DFT results

Pca2₁ ZrO$_{2}$ with 6.25% Nd on cation sites, compensated by vacancies on 1.56% of O sites (ε$_{xx}$ = ε$_{yy}$ = -2% referred to the polar phase's (001) plane, this phase's own lowest-energy orientation, one SQS realization, Zr$_{30}$Nd$_{2}$O$_{63}$) was studied in DFT-LDA (remark: not checked against measurements), where its shortest axis of the pseudocubic unit cell equals 4.938 Å, its intermediate edge length of the pseudocubic cell equals 5.129 Å and its maximum pseudocubic lattice parameter equals 5.258 Å. an isolated slab with 8 metal-atom layers built from bulk P42/nmc Hf$_{0.5}$Zr$_{0.5}$O$_{2}$ in the (100) orientation (hkl relative to a 3.6 Å × 3.6 Å × 5.2 Å cell, alternating Hf and Zr cation planes, each surface covered with 1 H$_{2}$O per 37 Å² cell) was studied in one-shot HSE06 on r2SCAN+rVV10 orbitals and geometries (remark: not checked against measurements; it may have no barrier to the lower form; sensitive to the arrangement of H; only metastable; the k-mesh can miss a band edge), where its ionisation energy I (mean of top and bottom faces) equals 7.42 eV and its EA (average of both surfaces) equals 1.60 eV.